{"formula": "Fe2 Ge1 Sb1 Zr2", "sg": "I-42d", "xc": "MACE-MPA-0 (machine-learned potential)", "elastic modulus C44 [GPa]": 48.32, "isotropic Poisson ratio (VRH)": 0.314, "polycrystalline P-wave velocity [km s⁻¹]": 5.261, "transverse acoustic velocity v_T in polycrystalline form [km s⁻¹]": 2.738, "Debye temperature Θ_D from the average sound velocity [K]": 347.3}